Calculated properties

Task: estimate the ωB97M-V//ωB97X-D3(BJ) result for gaseous WCl4(OEt) (name: tetrachloro(ethoxo)tungsten) (remark: not checked against measurements).
Answer: adiabatic ionization energy 8.14 eV

Q: What does PBE0-D3(BJ)//ωB97X-D3(BJ) give for gaseous SF5Cl (name: chloropentafluorosulfur)?
A: The adiabatic ionization energy is 11.79 eV.

Q: What does ωB97M-V//ωB97X-D3(BJ) give for gaseous C6H7 (SMILES [CH]1C=CC=CC1) (remark: not checked against measurements)?
A: The adiabatic ionization energy is 6.68 eV.

Task: estimate the PBE0-D3(BJ)//ωB97X-D3(BJ) result for gaseous CHF2CHF (name: 1,2,2-trifluoroethyl radical).
Answer: adiabatic ionization energy 9.34 eV

Task: estimate the PBE0-D3(BJ)//ωB97X-D3(BJ) result for gaseous O2 (name: oxygen).
Answer: adiabatic ionization energy 12.39 eV

Task: estimate the r2SCAN-D4//ωB97X-D3(BJ) result for gaseous TiFCl3 (name: trichlorofluorotitanium) (remark: not checked against measurements).
Answer: adiabatic ionization energy 11.25 eV, vertical electron affinity 1.63 eV, adiabatic electron affinity 2.24 eV and anion vertical detachment energy 2.67 eV

Task: estimate the r2SCAN-D4//ωB97X-D3(BJ) result for gaseous PtI2 (name: platinum diiodide) (remark: not checked against measurements; the ion may have a lower form).
Answer: adiabatic ionization energy 9.32 eV

Task: estimate the ωB97M-V//ωB97X-D3(BJ) result for gaseous GaBr3 (name: gallium tribromide) (remark: not checked against measurements).
Answer: adiabatic ionization energy 10.38 eV, vertical electron affinity 0.72 eV, adiabatic electron affinity 2.04 eV and anion vertical detachment energy 3.21 eV